Computed values

ZnO (P63mc) at a doping level of 2.6×10²¹ cm⁻³ (6.25% substitution of Zn by Sb), periodic array of neutral dopants, at the undoped r2SCAN lattice, site symmetry 1, no spin-orbit coupling; HSE06 on r²SCAN geometries (remark: not checked against measurements); calculated host bandgap before doping 2.514 eV
In2O3 (space group Ia-3) with 6.25% of the In atoms replaced by Sc (1.9×10²¹ cm⁻³), ordered neutral dopants, site CN = 6 (O neighbors), undoped-host lattice (r2SCAN), site sym. 2, w/o SOC; HSE06 on r²SCAN geometries (remark: not checked against measurements); calculated host bandgap before doping 2.587 eV
C-doped InAs (F-43m, 5.6×10²⁰ cm⁻³, 3.12% of In sites substituted), periodically repeated neutral impurity, at the pure host's r2SCAN+rVV10 lattice constants, SOC not included; LAK on r²SCAN geometries (remark: not checked against measurements); calculated host bandgap before doping 0.593 eV
heavily silicon-doped germanium (Fd-3m, 3.12% of sites substituted, 1.4×10²¹ cm⁻³), non-SOC calculation, ordered array of neutral impurities, host at its undoped r2SCAN lattice constants, conduction band edge defined at L; LAK on r²SCAN geometries (remark: not checked against measurements); calculated host bandgap before doping 0.754 eV; calculated gap between occupied and unoccupied bands of the doped supercell at the sampled k-points 0.756 eV
InGaZnO4 (R3m) with Hf on 11.1% of the Zn sites (1.4×10²¹ cm⁻³), crystal with Ga and Zn in separate layers, periodic array of neutral dopants, at the undoped r2SCAN lattice, no spin-orbit coupling; LAK on r²SCAN geometries (remark: not checked against measurements); calculated host bandgap before doping 1.981 eV
4H-SiC (space group P6₃mc) in which Al replaces 2.08% of the C atoms (1.0×10²¹ cm⁻³), neutral dopants periodically arranged on hexagonal sites (4 Si neighbors, symmetry 3m), undoped lattice constants from r2SCAN, SOC omitted; r2SCAN (remark: not checked against measurements); calculated host bandgap before doping 2.605 eV
GaN (P63mc) with Sn on 2.08% of the Ga sites (9.2×10²⁰ cm⁻³), periodic array of neutral dopants, at the undoped r2SCAN lattice, no spin-orbit coupling; LAK on r²SCAN geometries (remark: not checked against measurements); calculated host bandgap before doping 2.700 eV
InGaZnO4:Sn (R3m) at a doping concentration of 7.7×10²⁰ cm⁻³ (6.25% of Zn replaced), ordered uncharged dopants in a crystal with separate gallium and zinc layers, r2SCAN-optimized lattice of the undoped material, spin-orbit effects ignored; TASK on r²SCAN geometries (remark: not checked against measurements); calculated host bandgap before doping 2.672 eV